Na4WO5 (space group P-1) / r2SCAN meta-GGA / Vzz(W) -30.0 ×10²¹ V/m² / (Vxx − Vyy)/Vzz at the W site 0.38
NaTlGaI3 (space group P21/m) / r2SCAN+rVV10 / Vzz(Na) -0.132 ×10²¹ V/m² / (Vxx − Vyy)/Vzz at the Na site 0.52 / Na quadrupolar coupling magnitude 0.333 MHz / highest ν_NQR(Na) 0.174 MHz / Vzz(Tl) 7.06 ×10²¹ V/m² / (Vxx − Vyy)/Vzz at the Tl site 0.98
Zn2Pd2Mg (space group P4/mbm, tetragonal) / r2SCAN meta-GGA / Vzz(Mg) 2.09 ×10²¹ V/m² / (Vxx − Vyy)/Vzz at the Mg site 0.00 / Mg quadrupolar coupling magnitude 10.1 MHz / highest ν_NQR(Mg) 3.02 MHz / Vzz(Pd) 5.07 ×10²¹ V/m² / (Vxx − Vyy)/Vzz at the Pd site 0.57
Ni2NdP2 (space group I4/mmm, tetragonal) / r2SCAN meta-GGA / Vzz(Ni) 1.46 ×10²¹ V/m² / (Vxx − Vyy)/Vzz at the Ni site 0.00 / Ni quadrupolar coupling magnitude 5.72 MHz / highest ν_NQR(Ni) 2.86 MHz / Vzz(P) 7.05 ×10²¹ V/m² / (Vxx − Vyy)/Vzz at the P site 0.00
Ba8Hf3Sb4O24 (space group I4/mmm) / r2SCAN meta-GGA / Vzz(Ba) -3.54 ×10²¹ V/m² / (Vxx − Vyy)/Vzz at the Ba site 0.30 / Ba quadrupolar coupling magnitude 20.2 MHz / highest ν_NQR(Ba) 10.3 MHz
Hf3RhAu2Al3 (space group P-62m) / r2SCAN meta-GGA / Vzz(Al) -1.19 ×10²¹ V/m² / (Vxx − Vyy)/Vzz at the Al site 0.26 / Al quadrupolar coupling magnitude 4.23 MHz / highest ν_NQR(Al) 1.25 MHz
YPb3 (space group Pm-3m) / r2SCAN meta-GGA / Vzz(Y) 0.00 ×10²¹ V/m² / Vzz(Pb) 36.6 ×10²¹ V/m² / (Vxx − Vyy)/Vzz at the Pb site 0.00
In2CuRh4Cr (space group P4/mmm, tetragonal) / r2SCAN meta-GGA / Vzz(Cu) 0.16 ×10²¹ V/m² / (Vxx − Vyy)/Vzz at the Cu site 0.29 / Cu quadrupolar coupling magnitude 0.851 MHz / highest ν_NQR(Cu) 0.431 MHz
Bi3InTe6 (space group Cmc21) / r2SCAN+rVV10 / Vzz(In) -7.00 ×10²¹ V/m² / (Vxx − Vyy)/Vzz at the In site 0.13 / In quadrupolar coupling magnitude 131 MHz / highest ν_NQR(In) 21.7 MHz
GaRh2LaAs (space group P4/nmm, tetragonal) / r2SCAN meta-GGA / Vzz(La) 3.07 ×10²¹ V/m² / (Vxx − Vyy)/Vzz at the La site 0.00 / La quadrupolar coupling magnitude 15.3 MHz / highest ν_NQR(La) 3.27 MHz / Vzz(Ga) -2.16 ×10²¹ V/m² / (Vxx − Vyy)/Vzz at the Ga site 0.00
ZnPd3B (space group Cc, monoclinic) / r2SCAN meta-GGA / Vzz(Zn) -3.89 ×10²¹ V/m² / (Vxx − Vyy)/Vzz at the Zn site 0.12 / Zn quadrupolar coupling magnitude 11.5 MHz / highest ν_NQR(Zn) 3.43 MHz / Vzz(B) 0.63 ×10²¹ V/m² / (Vxx − Vyy)/Vzz at the B site 0.30
Ti4ZnC2Bi (space group P-6m2) / r2SCAN meta-GGA / Vzz(Bi) -61.6 ×10²¹ V/m² / (Vxx − Vyy)/Vzz at the Bi site 0.00 / Bi quadrupolar coupling magnitude 628 MHz / highest ν_NQR(Bi) 105 MHz
Rb3NaTh2Te6 (space group C2/m) / r2SCAN+rVV10 / Vzz(Na) 0.53 ×10²¹ V/m² / (Vxx − Vyy)/Vzz at the Na site 0.09 / Na quadrupolar coupling magnitude 1.34 MHz / highest ν_NQR(Na) 0.669 MHz / Vzz(Th) 8.11 ×10²¹ V/m² / (Vxx − Vyy)/Vzz at the Th site 0.92
TiY3Li3S8 (space group R-3m, rhombohedral) / r2SCAN meta-GGA / Vzz(Ti) -0.37 ×10²¹ V/m² / (Vxx − Vyy)/Vzz at the Ti site 0.00 / Ti quadrupolar coupling magnitude 2.19 MHz / highest ν_NQR(Ti) 0.470 MHz
Au6Sr2SiAs (space group Pmmn, orthorhombic) / r2SCAN meta-GGA / Vzz(As) -6.81 ×10²¹ V/m² / (Vxx − Vyy)/Vzz at the As site 0.67 / As quadrupolar coupling magnitude 51.2 MHz / highest ν_NQR(As) 27.4 MHz
Cu3Na2Ge4O12 (space group P-1, triclinic) / r2SCAN+U / Vzz(Na) -0.86 ×10²¹ V/m² / (Vxx − Vyy)/Vzz at the Na site 0.86 / Na quadrupolar coupling magnitude 2.16 MHz / highest ν_NQR(Na) 1.20 MHz
Ga2Ba3GeSi (space group Imm2, orthorhombic) / r2SCAN meta-GGA / Vzz(Ge) 5.15 ×10²¹ V/m² / (Vxx − Vyy)/Vzz at the Ge site 0.95 / Ge quadrupolar coupling magnitude 24.4 MHz / highest ν_NQR(Ge) 3.75 MHz / Vzz(Si) 2.08 ×10²¹ V/m² / (Vxx − Vyy)/Vzz at the Si site 0.83
CeNaRb2At6 (space group Fm-3m, cubic) / r2SCAN+rVV10 / Vzz(Rb) 0.00 ×10²¹ V/m² / Vzz(Na) 0.00 ×10²¹ V/m² / Vzz(Ce) 0.00 ×10²¹ V/m² / Vzz(At) 16.7 ×10²¹ V/m² / (Vxx − Vyy)/Vzz at the At site 0.00
Tl2P2S6 (space group Immm) / r2SCAN meta-GGA / Vzz(Tl) 1.01 ×10²¹ V/m² / (Vxx − Vyy)/Vzz at the Tl site 0.36 / Vzz(P) -4.62 ×10²¹ V/m² / (Vxx − Vyy)/Vzz at the P site 0.53
TlPuAs2O8 (space group C2/m, monoclinic) / r2SCAN+U / Vzz(Tl) -8.50 ×10²¹ V/m² / (Vxx − Vyy)/Vzz at the Tl site 0.07 / Vzz(As) -12.0 ×10²¹ V/m² / (Vxx − Vyy)/Vzz at the As site 0.25 / As quadrupolar coupling magnitude 90.5 MHz / highest ν_NQR(As) 45.7 MHz
InLiAs2O7 (space group C2, monoclinic) / r2SCAN meta-GGA / Vzz(Li) 0.139 ×10²¹ V/m² / (Vxx − Vyy)/Vzz at the Li site 0.88 / Li quadrupolar coupling magnitude 0.135 MHz / highest ν_NQR(Li) 0.075 MHz / Vzz(In) 3.00 ×10²¹ V/m² / (Vxx − Vyy)/Vzz at the In site 0.31
ULi2K2Se4 (space group C2/m, monoclinic) / r2SCAN+rVV10 / Vzz(K) -0.53 ×10²¹ V/m² / (Vxx − Vyy)/Vzz at the K site 0.22 / K quadrupolar coupling magnitude 0.774 MHz / highest ν_NQR(K) 0.390 MHz / Vzz(Li) -0.029 ×10²¹ V/m² / (Vxx − Vyy)/Vzz at the Li site 0.26
FeZnAgF6 (space group P-31c, trigonal) / r2SCAN+U / Vzz(Fe) 1.67 ×10²¹ V/m² / (Vxx − Vyy)/Vzz at the Fe site 0.00 / Vzz(F) -6.55 ×10²¹ V/m² / (Vxx − Vyy)/Vzz at the F site 0.49
Sc2ZrNiAg2Al3 (space group Amm2) / r2SCAN meta-GGA / Vzz(Ag) -3.80 ×10²¹ V/m² / (Vxx − Vyy)/Vzz at the Ag site 0.07
Cu3PtLa2As4 (space group P-4m2, tetragonal) / r2SCAN meta-GGA / Vzz(La) 2.20 ×10²¹ V/m² / (Vxx − Vyy)/Vzz at the La site 0.33 / La quadrupolar coupling magnitude 11.0 MHz / highest ν_NQR(La) 2.32 MHz
NiAsTe (space group Pmn2_1, orthorhombic) / r2SCAN meta-GGA / Vzz(As) 16.9 ×10²¹ V/m² / (Vxx − Vyy)/Vzz at the As site 0.15 / As quadrupolar coupling magnitude 127 MHz / highest ν_NQR(As) 63.9 MHz / Vzz(Ni) 2.22 ×10²¹ V/m² / (Vxx − Vyy)/Vzz at the Ni site 0.06
VCoO4 (space group C2/m, monoclinic) / r2SCAN+U / Vzz(Co) -1.59 ×10²¹ V/m² / (Vxx − Vyy)/Vzz at the Co site 0.66 / Co quadrupolar coupling magnitude 16.2 MHz / highest ν_NQR(Co) 3.31 MHz / Vzz(V) -2.92 ×10²¹ V/m² / (Vxx − Vyy)/Vzz at the V site 0.12
ScCa3Te4 (space group Cmmm, orthorhombic) / r2SCAN+rVV10 / Vzz(Sc) -0.47 ×10²¹ V/m² / (Vxx − Vyy)/Vzz at the Sc site 0.81 / Sc quadrupolar coupling magnitude 2.50 MHz / highest ν_NQR(Sc) 0.498 MHz
Mn2ScO5 (space group Pbam) / r2SCAN+U / Vzz(Sc) -3.95 ×10²¹ V/m² / (Vxx − Vyy)/Vzz at the Sc site 0.66 / Sc quadrupolar coupling magnitude 21.0 MHz / highest ν_NQR(Sc) 4.30 MHz
MnCa2BaSe4 (space group Cmcm, orthorhombic) / r2SCAN+rVV10 / Vzz(Ba) 2.29 ×10²¹ V/m² / (Vxx − Vyy)/Vzz at the Ba site 0.80 / Ba quadrupolar coupling magnitude 13.1 MHz / highest ν_NQR(Ba) 7.21 MHz / Vzz(Ca) 0.95 ×10²¹ V/m² / (Vxx − Vyy)/Vzz at the Ca site 0.32
U2ScK3Se6 (space group C2/m, monoclinic) / r2SCAN+rVV10 / Vzz(Sc) -0.145 ×10²¹ V/m² / (Vxx − Vyy)/Vzz at the Sc site 0.23 / Sc quadrupolar coupling magnitude 0.773 MHz / highest ν_NQR(Sc) 0.165 MHz
Ba2MnAs2O8 (space group P-1, triclinic) / r2SCAN+U / Vzz(Ba) 7.52 ×10²¹ V/m² / (Vxx − Vyy)/Vzz at the Ba site 0.77 / Ba quadrupolar coupling magnitude 42.9 MHz / highest ν_NQR(Ba) 23.5 MHz / Vzz(Mn) 12.5 ×10²¹ V/m² / (Vxx − Vyy)/Vzz at the Mn site 0.19